DFT results

CaPbTi2O5S in Amm2 was studied in PW91 (remark: doubtful: the cell and its end members may not have kept one structure), where its energy of mixing from Pb2Ti2O5S and Ca2Ti2O5S in the Amm2 structure equals 14.19 meV/atom.